Calculated properties

With DFT (r2SCAN), we obtain for TiWC$_2$ (No. 194) a density of 10.50 g/cm³, a cohesive energy of 7.57 eV/atom and a states at Fermi level of 0.087 per eV per atom. With DFT (r2SCAN), we obtain for Rb$_2$TiIrO$_6$ (No. 36) a formation energy of -1.86 eV/atom. Calculations on LiBaYSe3 (P21/m) with r2SCAN+rVV10 yield a volume of 27.4 Å³/atom. With r2SCAN+U, we obtain for NiSnWO$_6$ (No. 149) a computed least direct gap of 2.90 eV. With r2SCAN+rVV10, we obtain for Sc3PS3 (Pm-3m) a density of 3.12 g/cm³, an energy above competing phases of 109 meV/atom and a cohesive energy of 5.59 eV/atom. Calculations on sodium orthovanadate (Na$_3$VO$_4$) (No. 218) with DFT-PBE yield a density of 2.64 g/cm³, an energy above competing phases of 59 meV/atom and a cohesive energy of 4.76 eV/atom. In the lab, Na3VO4 (cubic) shows a density of 2.722 g/cm³. Calculations on BaSb$_2$N$_4$ (No. 4) with r2SCAN+rVV10 yield a magnetic moment of 0.00 μB/atom. Calculations on Be$_3$B$_2$O$_6$ (No. 5) with DFT (r2SCAN) yield a magnetic moment of 0.00 μB/atom. Calculations on Cs7V2I5Br6 (C2/m) with r2SCAN+U yield a volume of 46.3 Å³/atom. Calculations on AgCa$_2$YSe$_4$ (No. 65) with hybrid DFT (HSE06) yield a computed band gap of 2.64 eV. Calculations on KPrO$_2$ (No. 166) with hybrid DFT (HSE06) (remark: 4f levels left out) yield a computed band gap of 5.08 eV. Calculations on SnIrS (P21/c) with r2SCAN+rVV10 yield a formation energy of -0.53 eV/atom. Calculations on K$_2$BaCu$_3$As$_3$ (No. 189) with r2SCAN+rVV10 yield a bulk modulus of 52 GPa. Calculations on RbCoI$_3$ (No. 221) with r2SCAN linear response yield a Curie-Weiss temperature by linear response of -187 K. Calculations on KAlSCl$_2$ (No. 46) with DFT (r2SCAN) yield a magnetic moment of 0.00 μB/atom. Calculations on ordered Rb$_{0.5}$Na$_{0.5}$InTe$_2$ (No. 166) with r2SCAN+rVV10 yield a volume of 32.5 Å³/atom. Calculations on Mg$_3$Au (No. 82) with DFT (r2SCAN) yield a density of 5.52 g/cm³, an energy above competing phases of 36 meV/atom, a cohesive energy of 2.54 eV/atom and a states at Fermi level of 0.36 per eV per atom. With DFT-PBE, we obtain for ReCo (No. 51) a density of 16.23 g/cm³, an energy above competing phases of -32 meV/atom, a cohesive energy of 6.51 eV/atom and a states at Fermi level of 0.86 per eV per atom. With hybrid DFT (HSE06), we obtain for KSbS$_3$ (No. 7) a computed least direct gap of 1.94 eV. With r2SCAN+rVV10, we obtain for BHS$_2$ (No. 14) (ISPIN = 1) a formation energy of -0.36 eV/atom. With r2SCAN+U, with Eu²⁺ and U = 5 eV, we obtain for EuAl$_2$H$_8$ (No. 2) a position of the lowest empty 4f level by r2SCAN+U of 11.3 eV and a position of the highest filled 4f level by r2SCAN+U of 0.8 eV. With DFT (r2SCAN), we obtain for CsK2P (Fm-3m) a density of 3.01 g/cm³, an energy above competing phases of 18 meV/atom and a cohesive energy of 1.76 eV/atom. With r2SCAN+rVV10, we obtain for K$_2$Ag$_2$HfS$_4$ (No. 21) a density of 4.31 g/cm³ and a cohesive energy of 4.18 eV/atom. Calculations on Co$_3$Ga (No. 225) (transition: Curie) with PBE linear response, mean field yield a mean-field Curie temperature by linear response of 1215 K. With hybrid DFT (HSE06), we obtain for BaYTa$_2$N$_5$ (No. 123) a computed band gap of 0.00 eV. With DFT (r2SCAN), we obtain for LiCoSb (No. 216) a volume of 18.2 Å³/atom. Calculations on Pb$_7$Th$_3$Si$_6$O$_{25}$ (No. 143) with DFT (r2SCAN) yield a volume of 14.9 Å³/atom. With DFT (r2SCAN), we obtain for MgFeNi6C (F-43m, #216) a formation energy of -0.07 eV/atom. Calculations on CsBaPaO$_4$ (No. 107) with DFT-PBEsol yield a volume of 19.4 Å³/atom. Calculations on ordered BiGa$_{0.5}$Al$_{0.5}$O$_3$ (No. 8) with r2SCAN+rVV10 yield a density of 8.28 g/cm³, an energy above competing phases of 35 meV/atom and a cohesive energy of 4.93 eV/atom. Calculations on PrGaAl (No. 187) with DFT (r2SCAN) yield a volume of 23.6 Å³/atom. Calculations on RbMo2Br7 (C2, #5) with r2SCAN+rVV10 yield a formation energy of -0.99 eV/atom.